{"formula": "bare ruthenium(0001)", "case": "reaction RuCp2 → C10H9Ru* + H* (by C-H scission; RuCp2 = bis(cyclopentadienyl)ruthenium) at a full inhibitor layer of trimethoxy(propyl)silane (bound by Si(nPr)(OMe)3 → SiC6H15O3* + ½ H2; 1.9 per nm²), less one molecule per cell,, 1.57 nm² cell", "xc": "r2SCAN+rVV10", "C–H distance of the forming or breaking bond in the activated complex [Å]": 1.52, "H–Ru distance of the forming or breaking bond in the activated complex [Å]": 1.66, "C–Ru distance of the forming or breaking bond in the activated complex [Å]": 2.02}
{"formula": "bare tungsten(110)", "case": "reaction Hf(OiPr)4 → C12H27HfO4* + H* (by C-H scission; Hf(OiPr)4 = tetraisopropoxohafnium) at a full inhibitor layer of acetic acid (bound by AcOH → C2H3O2* + ½ H2; 7.4 per nm²), less one molecule per cell,, 1.48 nm² cell", "xc": "r2SCAN+rVV10", "C–H distance of the forming or breaking bond in the activated complex [Å]": 1.72, "H–W distance of the forming or breaking bond in the activated complex [Å]": 1.81, "C–W distance of the forming or breaking bond in the activated complex [Å]": 2.42}
{"formula": "bare molybdenum(110)", "case": "reaction Mo(PhEt)2 → C16H19Mo* + H* (by C-H scission; Mo(PhEt)2 = bis(ethylbenzene)molybdenum) at a full inhibitor layer of butanethiol (bound by BuSH → C4H9S* + ½ H2; 5.9 per nm²), less one molecule per cell,, 1.54 nm² cell", "xc": "r2SCAN+rVV10", "remark": "an unconfirmed saddle", "C–H distance of the forming or breaking bond in the activated complex [Å]": 1.60, "H–Mo distance of the forming or breaking bond in the activated complex [Å]": 1.82, "C–Mo distance of the forming or breaking bond in the activated complex [Å]": 3.17}